Within MACE-MPA-0 (machine-learned potential), silver sulfide (Ag2S) (Cmcm) (-1% biaxial strain in the (001) plane) (remark: doubtful: it relaxed to a cell whose proportions differ from the given one's by over 8%; without LO-TO splitting) is found to have an ω_max(Γ) of 318 cm^-1.